Simulation summary

AlO$_8$RbSe$_2$ (P-3m1), at 16 GPa by PBEsol+D3 (remark: doubtful) → direction-averaged hole mass m$_h$ (harmonic mean) 2.117 m0